Computed values

amorphous InGaZnO4, O atom (bonded to 1 In, 1 Ga and 1 Zn at 1.79 to 2.07 Å), melt-quench model no. 1, without defects / r2SCAN with semicore states (remark: such values missed their lab check; a learned potential made the glass) / oxygen-17 quadrupolar coupling C_Q 5.27 MHz